PtAlTe in P21/c by HSE06 → calculated direct band gap 1.08 eV
Sr5GeTe3 in Cmcm by HSE06 → calculated direct band gap 0.74 eV, calculated SOC-corrected band gap 0.62 eV
NiTiO3 in R3c by HSE06 → calculated direct band gap 4.20 eV, mass density 5.13 g/cm³, energy above the convex hull of competing phases 10 meV per atom [lab value: NiTiO3 (R-3): density = 5.08 g/cm³]
Ti5O6 in Cc by r2SCAN+U → calculated direct band gap 0.68 eV
ordered Mg0.8Cd0.2Te in P21 by HSE06 → calculated direct band gap 2.99 eV, calculated SOC-corrected band gap 2.70 eV
UAgTlS3 in Cmcm by HSE06 → calculated direct band gap 1.98 eV
Sn2CdRb2S4 in Iba2 by HSE06 → calculated direct band gap 1.78 eV, calculated SOC-corrected band gap 1.77 eV
Mo2WNb2O14 in Cm by HSE06 → calculated direct band gap 3.92 eV, calculated SOC-corrected band gap 3.15 eV
Hg2CuTe2I in Cmc21 by HSE06 → calculated direct band gap 1.00 eV
ordered Na0.5Li0.5Sr4SiS4 in C2 by r2SCANh → calculated direct band gap 2.20 eV, calculated SOC-corrected band gap 1.69 eV, mass density 3.25 g/cm³, energy above the convex hull of competing phases 44 meV per atom
BiGaHfSnO8 in Imm2 by HSE06 → calculated direct band gap 2.07 eV
MgCa2Li4Si2N6 in C2/m by HSE06 → calculated direct band gap 4.63 eV
Ac8Pd9Se12 in I-42d by HSE06 → calculated direct band gap 1.34 eV
ordered CdTe0.25S0.75 in R3m by r2SCAN+rVV10 → calculated direct band gap 0.21 eV
BaAgPoF in P4/nmm by r2SCAN+rVV10 → calculated direct band gap 1.35 eV
Be3Zn2MgTe6 in C2 by HSE06 → calculated direct band gap 2.85 eV